Computed values

* fluorinated monoclinic ZrO2(-111), with 18.0 F per nm², ligand transfer F* + AlH(CH3)2 → H* + AlF(CH3)2, which hands H to a top Zr atom (originally bonded to 5 F and 3 O), 1.33 nm² cell: r2SCAN+rVV10 (remark: the saddle may be that of another motion; the starting site has a lower form; the surface is metastable, as it has a lower form) Bader charge of the reacting Zr at the TS 2.72 e, Bader charge of the reacting F at the TS -0.86 e, Bader charge of the reacting Al at the TS 2.40 e, Bader charge of the reacting H at the TS -0.51 e